{"formula": "BaFeSeO6", "sg": "C2", "case": "spins up-up-down-down", "xc": "GGA-PBEsol", "mean NN distance [Å]": 1.925}
{"formula": "CaS2C2O6F6", "sg": "R-3", "xc": "r2SCAN+D3(BJ)", "mean NN distance [Å]": 1.449, "min. F–1NN distance [Å]": 1.341, "longest center-to-vertex distance in the F coordination polyhedron [Å]": 1.341}
{"formula": "Hf3ZrFe4", "sg": "P4/mmm", "case": "+2.25% shear strain between [110] and [001]", "xc": "r²SCAN", "mean NN distance [Å]": 2.674, "min. Zr–1NN distance [Å]": 2.693, "longest center-to-vertex distance in the Zr coordination polyhedron [Å]": 2.758}
{"formula": "ZrTi2C3", "sg": "Immm", "case": "+3.6% shear strain between [100] and [001]", "xc": "r²SCAN", "mean NN distance [Å]": 2.162, "min. Ti–1NN distance [Å]": 2.134, "longest center-to-vertex distance in the Ti coordination polyhedron [Å]": 2.281}
{"formula": "LaCmBr3Cl3", "sg": "P-6", "case": "+3% uniaxial strain along [11-20], other dimensions held", "xc": "GGA-PBEsol", "mean NN distance [Å]": 2.944, "min. La–1NN distance [Å]": 2.901, "longest center-to-vertex distance in the La coordination polyhedron [Å]": 3.177}
{"formula": "Cu2CdGeTe4", "sg": "I-4", "case": "on the lattice of Cu2ZnGeTe4", "xc": "r²SCAN", "mean NN distance [Å]": 2.559, "mean bond length between the Cd site and its 4 nearest neighbours [Å]": 2.758}
{"formula": "Sn3GeTe4", "sg": "P2/c", "case": "+3% uniaxial strain along [001], other dimensions held", "xc": "r²SCAN", "mean NN distance [Å]": 2.984, "min. Sn–1NN distance [Å]": 3.039, "longest center-to-vertex distance in the Sn coordination polyhedron [Å]": 3.433}
{"formula": "TaPt4S7Se3", "sg": "P3m1", "case": "+6.75% shear strain between [1-100] and [0001]", "xc": "r2SCAN+D3(BJ)", "mean NN distance [Å]": 2.431, "min. Se–1NN distance [Å]": 2.472, "longest center-to-vertex distance in the Se coordination polyhedron [Å]": 2.615}
{"formula": "AlGa4NP4", "sg": "R3m", "case": "on the lattice of AlGa4NAs4", "xc": "r²SCAN", "mean NN distance [Å]": 2.297, "mean bond length between the P site and its 4 nearest neighbours [Å]": 2.397}
{"formula": "TiSn2S6", "sg": "P-31m", "case": "on the lattice of HfSn2S6", "xc": "r2SCAN+rVV10", "mean NN distance [Å]": 2.506, "mean bond length between the Ti site and its 6 nearest neighbours [Å]": 2.486}
{"formula": "Al2TeS4", "sg": "C2/m", "case": "+1.5% shear strain between [010] and [100]", "xc": "HSE06+D3", "mean NN distance [Å]": 2.294, "min. Al–1NN distance [Å]": 2.194, "longest center-to-vertex distance in the Al coordination polyhedron [Å]": 2.308}
{"formula": "Fe2Co3Pt", "sg": "P-3m1", "case": "+2.4% uniaxial strain along [0001], other dimensions held", "xc": "GGA-PBEsol", "mean NN distance [Å]": 2.420, "min. Co–1NN distance [Å]": 2.362, "longest center-to-vertex distance in the Co coordination polyhedron [Å]": 2.728}
{"formula": "MgZnV2O6", "sg": "Amm2", "case": "spins 120° spiral", "xc": "GGA-PBEsol", "mean NN distance [Å]": 1.819}
{"formula": "Hf7AlN2", "sg": "Fm-3m", "case": "on the lattice of Ti7AlN2", "xc": "r²SCAN", "mean NN distance [Å]": 2.240, "mean first-shell distance at the Hf site [Å]": 2.497}
{"formula": "Na2H11PO8", "sg": "Pmn21", "case": "+3% uniaxial strain along [100], other dimensions held", "xc": "r2SCAN+D3(BJ)", "mean NN distance [Å]": 1.218, "min. H–1NN distance [Å]": 0.976, "longest center-to-vertex distance in the H coordination polyhedron [Å]": 1.412}
{"formula": "AlB2-type titanium diboride", "sg": "P6/mmm", "case": "+3.38% shear strain between [1-100] and [11-20]", "xc": "r²SCAN", "mean NN distance [Å]": 1.936, "min. Ti–1NN distance [Å]": 2.355, "longest center-to-vertex distance in the Ti coordination polyhedron [Å]": 2.396}
{"formula": "Zr2CoGe", "sg": "P21/m", "case": "+1% biaxial strain in the (010) plane, other dimensions held", "xc": "r²SCAN", "mean NN distance [Å]": 2.559, "min. Zr–1NN distance [Å]": 2.623, "longest center-to-vertex distance in the Zr coordination polyhedron [Å]": 3.079}
{"formula": "Hf2CrZn", "sg": "P4/mmm", "case": "on the lattice of Ti2CrZn", "xc": "r²SCAN", "mean NN distance [Å]": 2.648, "mean bond length between the Hf site and its 14 nearest neighbours [Å]": 2.845}
{"formula": "Ni3Ge", "sg": "Imma", "case": "on the lattice of Pt3Ge", "xc": "r²SCAN", "mean NN distance [Å]": 2.511, "mean first-shell distance at the Ni site [Å]": 2.802}
{"formula": "Nb3SnGe5", "sg": "C2", "case": "on the lattice of V3SnGe5", "xc": "r²SCAN", "mean NN distance [Å]": 2.599, "mean bond length between the Nb site and its 10 nearest neighbours [Å]": 2.747}
{"formula": "KCuH3", "sg": "I4/mmm", "case": "on the lattice of KAuH3", "xc": "r²SCAN", "mean NN distance [Å]": 1.823, "mean first-shell distance at the Cu site [Å]": 1.537}
{"formula": "RbMg3CdP3", "sg": "Pmm2", "case": "on the lattice of CsMg3CdP3", "xc": "GGA-PBEsol", "mean NN distance [Å]": 2.722, "mean bond length between the Rb site and its 20 nearest neighbours [Å]": 4.057}
{"formula": "ZnCuHf2O6", "sg": "R3", "xc": "r²SCAN", "remark": "doubtful", "mean NN distance [Å]": 2.031, "c-axis lattice parameter [Å]": 13.96, "mean bond length between the Hf site and its 6 nearest neighbours [Å]": 2.084}
{"formula": "C20H28Se4", "sg": "P-1", "case": "on the lattice of C20H28S4", "xc": "HSE06+D3", "mean NN distance [Å]": 1.197, "mean bond length between the Se site and its 2 nearest neighbours [Å]": 1.883}
{"formula": "W2ReSSe5", "sg": "Cm", "case": "+3% biaxial strain in the (001) plane, other dimensions held", "xc": "r2SCAN+D3(BJ)", "mean NN distance [Å]": 2.474, "min. Re–1NN distance [Å]": 2.379, "longest center-to-vertex distance in the Re coordination polyhedron [Å]": 2.550}
{"formula": "ScMnPb", "sg": "P4/nmm", "case": "on the lattice of ScMnGe", "xc": "GGA-PBEsol", "mean NN distance [Å]": 2.638, "mean bond length between the Pb site and its 9 nearest neighbours [Å]": 2.669}
{"formula": "Sn2NbTe4", "sg": "C2/m", "case": "on the lattice of Ti2NbTe4", "xc": "r²SCAN", "mean NN distance [Å]": 2.794, "mean bond length between the Sn site and its 9 nearest neighbours [Å]": 3.127}
{"formula": "Cs3Na6SbAs2O12", "sg": "I222", "case": "+4.5% shear strain between [010] and [001]", "xc": "r²SCAN", "mean NN distance [Å]": 2.056, "min. As–1NN distance [Å]": 1.709, "longest center-to-vertex distance in the As coordination polyhedron [Å]": 1.714}
{"formula": "W2TaSe6", "sg": "Cm", "case": "on the lattice of W2VSe6", "xc": "r2SCAN+D3(BJ)", "mean NN distance [Å]": 2.530, "mean bond length between the Ta site and its 6 nearest neighbours [Å]": 2.560}
{"formula": "TaRu8", "sg": "I4/mmm", "case": "+1% uniaxial strain along [001], other dimensions held", "xc": "r²SCAN", "mean NN distance [Å]": 2.650, "min. Ta–1NN distance [Å]": 2.752, "longest center-to-vertex distance in the Ta coordination polyhedron [Å]": 2.771}
{"formula": "NbNi2", "sg": "Fd-3m", "case": "+1.6% biaxial strain in the (001) plane, other dimensions held", "xc": "r²SCAN", "mean NN distance [Å]": 2.532, "min. Ni–1NN distance [Å]": 2.399, "longest center-to-vertex distance in the Ni coordination polyhedron [Å]": 2.418}
{"formula": "Sc2BiSbSe6", "sg": "Cm", "case": "+1.5% shear strain between [001] and [010]", "xc": "HSE06+D3", "mean NN distance [Å]": 2.701, "min. Sc–1NN distance [Å]": 2.624, "longest center-to-vertex distance in the Sc coordination polyhedron [Å]": 2.850}